Calculated properties

Formula & Space group & Functional & Result \\
\hline
K$_{3}$BiAs$_{6}$Se$_{12}$ & P$\bar{3}$ & r²SCAN+rVV10 & average atomic basin volume of potassium from Bader analysis 21.9 Å^3; average atomic basin volume of bismuth from Bader analysis 24.2 Å^3; average atomic basin volume of arsenic from Bader analysis 22.2 Å^3; average atomic basin volume of selenium from Bader analysis 33.7 Å^3 \\
Mg$_{14}$ZnBi & Amm2 & DFT-r2SCAN & average atomic basin volume of magnesium from Bader analysis 16.3 Å^3; average atomic basin volume of zinc from Bader analysis 35.4 Å^3; average atomic basin volume of bismuth from Bader analysis 48.5 Å^3 \\
magnesium aluminium oxide & R3m & DFT-r2SCAN & average atomic basin volume of magnesium from Bader analysis 4.9 Å^3; average atomic basin volume of aluminum from Bader analysis 3.2 Å^3; average atomic basin volume of oxygen from Bader analysis 13.7 Å^3 \\
BaTiGeO$_{5}$ & C2/c & DFT-r2SCAN & average atomic basin volume of barium from Bader analysis 22.4 Å^3; average atomic basin volume of titanium from Bader analysis 7.0 Å^3; average atomic basin volume of germanium from Bader analysis 8.0 Å^3; average atomic basin volume of oxygen from Bader analysis 14.3 Å^3 \\
Mn$_{4}$GeSe$_{8}$ & F$\bar{4}$3m & DFT-r2SCAN & average atomic basin volume of manganese from Bader analysis 11.0 Å^3; average atomic basin volume of germanium from Bader analysis 18.8 Å^3; average atomic basin volume of selenium from Bader analysis 28.6 Å^3 \\
germanium(IV) sulfate & C2/c & r²SCAN+rVV10 & average atomic basin volume of germanium from Bader analysis 6.2 Å^3; average atomic basin volume of sulfur from Bader analysis 3.7 Å^3; average atomic basin volume of oxygen from Bader analysis 15.4 Å^3 \\
Mg4P6N12Te & I-43m & DFT-r2SCAN & average atomic basin volume of magnesium from Bader analysis 5.6 Å^3; average atomic basin volume of phosphorus from Bader analysis 3.4 Å^3; average atomic basin volume of nitrogen from Bader analysis 16.8 Å^3; average atomic basin volume of tellurium from Bader analysis 53.1 Å^3 \\
VSbS2 & C2/c & DFT-r2SCAN & average atomic basin volume of vanadium from Bader analysis 9.4 Å^3; average atomic basin volume of antimony from Bader analysis 28.1 Å^3; average atomic basin volume of sulfur from Bader analysis 22.8 Å^3 \\
SrCaMnSe3 & Cmcm & r²SCAN+rVV10 & average atomic basin volume of strontium from Bader analysis 20.0 Å^3; average atomic basin volume of calcium from Bader analysis 13.5 Å^3; average atomic basin volume of manganese from Bader analysis 14.2 Å^3; average atomic basin volume of selenium from Bader analysis 36.3 Å^3 \\
HfBi & Pmmn & r²SCAN+rVV10 & average atomic basin volume of hafnium from Bader analysis 18.8 Å^3; average atomic basin volume of bismuth from Bader analysis 34.9 Å^3 \\
elemental silicon & Imma & DFT-r2SCAN & average atomic basin volume of silicon from Bader analysis 20.8 Å^3 \\
Mg8AuSn2 & Immm & DFT-r2SCAN & average atomic basin volume of magnesium from Bader analysis 8.6 Å^3; average atomic basin volume of gold from Bader analysis 59.1 Å^3; average atomic basin volume of tin from Bader analysis 56.5 Å^3 \\
PdIn & C2/m & DFT-r2SCAN & average atomic basin volume of palladium from Bader analysis 18.8 Å^3; average atomic basin volume of indium from Bader analysis 18.6 Å^3 \\
ScRhCuSn & F$\bar{4}$3m & DFT-r2SCAN & average atomic basin volume of scandium from Bader analysis 10.4 Å^3; average atomic basin volume of rhodium from Bader analysis 21.0 Å^3; average atomic basin volume of copper from Bader analysis 14.7 Å^3; average atomic basin volume of tin from Bader analysis 19.5 Å^3 \\
Sr$_{2}$Zn$_{3}$Ga$_{5}$ & Ibam & DFT-r2SCAN & average atomic basin volume of strontium from Bader analysis 19.0 Å^3; average atomic basin volume of zinc from Bader analysis 19.0 Å^3; average atomic basin volume of gallium from Bader analysis 21.5 Å^3 \\
CaCu$_{2}$F$_{8}$ & I422 & DFT-r2SCAN & average atomic basin volume of calcium from Bader analysis 11.3 Å^3; average atomic basin volume of copper from Bader analysis 8.9 Å^3; average atomic basin volume of fluorine from Bader analysis 14.1 Å^3 \\
Ta$_{2}$Ni$_{3}$Pt$_{4}$ & C2/m & DFT-r2SCAN & average atomic basin volume of tantalum from Bader analysis 12.0 Å^3; average atomic basin volume of nickel from Bader analysis 11.1 Å^3; average atomic basin volume of platinum from Bader analysis 17.3 Å^3 \\
Y$_{2}$Ru$_{2}$Zn$_{3}$ & C2/m & DFT-r2SCAN & average atomic basin volume of yttrium from Bader analysis 16.0 Å^3; average atomic basin volume of ruthenium from Bader analysis 23.4 Å^3; average atomic basin volume of zinc from Bader analysis 17.5 Å^3 \\
La$_{6}$NiGa$_{2}$ & P$\bar{6}$2m & DFT-r2SCAN & average atomic basin volume of lanthanum from Bader analysis 28.3 Å^3; average atomic basin volume of nickel from Bader analysis 24.0 Å^3; average atomic basin volume of gallium from Bader analysis 32.4 Å^3 \\
NaMnZr$_{2}$F$_{11}$ & C2/m & r²SCAN+U & average atomic basin volume of sodium from Bader analysis 8.6 Å^3; average atomic basin volume of manganese from Bader analysis 10.1 Å^3; average atomic basin volume of zirconium from Bader analysis 9.5 Å^3; average atomic basin volume of fluorine from Bader analysis 16.2 Å^3 \\
Na$_{3}$MnSiO$_{4}$(CO$_{3}$) & P2$_{1}$/m & r²SCAN+U & average atomic basin volume of sodium from Bader analysis 8.4 Å^3; average atomic basin volume of manganese from Bader analysis 8.6 Å^3; average atomic basin volume of silicon from Bader analysis 2.8 Å^3; average atomic basin volume of carbon from Bader analysis 3.4 Å^3; average atomic basin volume of oxygen from Bader analysis 15.7 Å^3 \\
SrAg$_{2}$F$_{4}$ & Cmmm & DFT-r2SCAN & average atomic basin volume of silver from Bader analysis 17.9 Å^3; average atomic basin volume of strontium from Bader analysis 16.0 Å^3; average atomic basin volume of fluorine from Bader analysis 13.2 Å^3 \\
BaMnMoO$_{6}$ & P312 & r²SCAN+U & average atomic basin volume of barium from Bader analysis 25.4 Å^3; average atomic basin volume of manganese from Bader analysis 6.7 Å^3; average atomic basin volume of molybdenum from Bader analysis 8.5 Å^3; average atomic basin volume of oxygen from Bader analysis 14.8 Å^3 \\
Sr3Au9Sn2 & Immm & DFT-r2SCAN & average atomic basin volume of strontium from Bader analysis 18.5 Å^3; average atomic basin volume of gold from Bader analysis 24.8 Å^3; average atomic basin volume of tin from Bader analysis 21.9 Å^3 \\